First-principles data

| formula | space group | system | functional | four-phonon contribution to the total scattering rate of heat-carrying phonons at 300 K (BTE, r2SCAN) [%] | r2SCAN BTE mean free path Λ_50 at 50% thermal conductivity accumulation at 300 K [nm] |
|---|---|---|---|---|---|
| cubic cesium hexaiodoplatinate(IV) (Cs2PtI6) | No. 225 | temperature: 300 | r2SCAN+rVV10 | 17 | 9.2 |